{"compound": "ScNi2", "space_group": "Fd-3m", "method": "DFT (PBEsol)", "lattice parameter along the a axis [Å]": 6.815, "experimental value": "a = 6.926 Å (C15 Cu2Mg type)"}